Simulation summary

PBEsol + Boltzmann transport run on Zr2Al in I4/mcm (remark: the same calculation in r2SCAN missed its lab check; the mean free path is too short for Boltzmann transport to be reliable) finished: a-axis electron mean free path at 295 K, ρλ/ρph = 2.38 nm, c-axis electron mean free path at 295 K, ρλ/ρph = 2.53 nm, current-weighted electron mean free path along the a axis at 295 K = 2.65 nm, current-weighted average electronic mean free path in the c direction at 295 K = 2.97 nm
r2SCAN + Boltzmann transport run on Sc3MgRu2 in P4/mmm (remark: this method missed its lab check) finished: a-axis electron mean free path at 295 K, ρλ/ρph = 10.2 nm, c-axis electron mean free path at 295 K, ρλ/ρph = 10.8 nm, current-weighted electron mean free path along the a axis at 295 K = 11.4 nm, current-weighted average electronic mean free path in the c direction at 295 K = 11.8 nm
r2SCAN + Boltzmann transport run on LuPd2Si2 in I4/mmm (remark: this method missed its lab check) finished: a-axis electron mean free path at 295 K, ρλ/ρph = 6.49 nm, c-axis electron mean free path at 295 K, ρλ/ρph = 7.99 nm, current-weighted electron mean free path along the a axis at 295 K = 7.50 nm, current-weighted average electronic mean free path in the c direction at 295 K = 8.61 nm
r2SCAN + SOC + Boltzmann transport run on MoIr3 in P63/mmc (remark: the same calculation in r2SCAN missed its lab check) finished: a-axis electron mean free path at 295 K, ρλ/ρph = 5.83 nm, c-axis electron mean free path at 295 K, ρλ/ρph = 5.34 nm, current-weighted electron mean free path along the a axis at 295 K = 6.45 nm, current-weighted average electronic mean free path in the c direction at 295 K = 6.35 nm
r2SCAN + Boltzmann transport run on Ir2P in Fm-3m (remark: this method missed its lab check; the lattice has imaginary phonons at 295 K in one or more functionals) finished: carrier mean free path of the electrons at 295 K, as the ρλ product over the electron-phonon resistivity = 24.3 nm, electronic mean free path at 295 K, weighted by contribution to the current = 24.9 nm
r2SCAN + SOC + Boltzmann transport run on AuGa2 in Fm-3m (remark: the same calculation in r2SCAN missed its lab check) finished: carrier mean free path of the electrons at 295 K, as the ρλ product over the electron-phonon resistivity = 10.2 nm, electronic mean free path at 295 K, weighted by contribution to the current = 10.9 nm
PBEsol + Boltzmann transport run on D022 Al3Hf, D022 structure (remark: the same calculation in r2SCAN missed its lab check) finished: a-axis electron mean free path at 295 K, ρλ/ρph = 15.6 nm, c-axis electron mean free path at 295 K, ρλ/ρph = 15.6 nm, current-weighted electron mean free path along the a axis at 295 K = 16.8 nm, current-weighted average electronic mean free path in the c direction at 295 K = 16.2 nm
PBEsol + Boltzmann transport run on B19 MoRh in Pmma (remark: the same calculation in r2SCAN missed its lab check; the lattice has imaginary phonons at 295 K in one or more functionals) finished: a-axis electron mean free path at 295 K, ρλ/ρph = 5.70 nm, EMFP at 295 K, ∥ b (ρλ product / phonon-limited resistivity) = 5.52 nm, c-axis electron mean free path at 295 K, ρλ/ρph = 6.78 nm, current-weighted electron mean free path along the a axis at 295 K = 6.84 nm, b-axis electron mean free path at 295 K (current-weighted average) = 6.42 nm, current-weighted average electronic mean free path in the c direction at 295 K = 7.42 nm
RPBE + Boltzmann transport run on L12 Cu3Au in Pm-3m (remark: the same calculation in r2SCAN missed its lab check) finished: carrier mean free path of the electrons at 295 K, as the ρλ product over the electron-phonon resistivity = 28.1 nm, electronic mean free path at 295 K, weighted by contribution to the current = 29.6 nm
RPBE + Boltzmann transport run on CaCu5 in P6/mmm (remark: the same calculation in r2SCAN missed its lab check) finished: a-axis electron mean free path at 295 K, ρλ/ρph = 16.9 nm, c-axis electron mean free path at 295 K, ρλ/ρph = 18.7 nm, current-weighted electron mean free path along the a axis at 295 K = 19.0 nm, current-weighted average electronic mean free path in the c direction at 295 K = 18.6 nm
PBEsol + Boltzmann transport run on YCo2Si2 in I4/mmm (remark: the same calculation in r2SCAN missed its lab check) finished: a-axis electron mean free path at 295 K, ρλ/ρph = 9.22 nm, c-axis electron mean free path at 295 K, ρλ/ρph = 11.1 nm, current-weighted electron mean free path along the a axis at 295 K = 10.6 nm, current-weighted average electronic mean free path in the c direction at 295 K = 11.9 nm
r2SCAN + Boltzmann transport run on LuGa3 in Pm-3m (remark: this method missed its lab check) finished: carrier mean free path of the electrons at 295 K, as the ρλ product over the electron-phonon resistivity = 7.25 nm, electronic mean free path at 295 K, weighted by contribution to the current = 8.01 nm
r2SCAN + Boltzmann transport run on MgAg2In in Fm-3m (remark: this method missed its lab check; the lattice has imaginary phonons at 295 K in one or more functionals) finished: carrier mean free path of the electrons at 295 K, as the ρλ product over the electron-phonon resistivity = 20.0 nm, electronic mean free path at 295 K, weighted by contribution to the current = 22.4 nm
r2SCAN + SOC + Boltzmann transport run on Heusler MgNi2In in Fm-3m (remark: the same calculation in r2SCAN missed its lab check) finished: carrier mean free path of the electrons at 295 K, as the ρλ product over the electron-phonon resistivity = 11.6 nm, electronic mean free path at 295 K, weighted by contribution to the current = 15.4 nm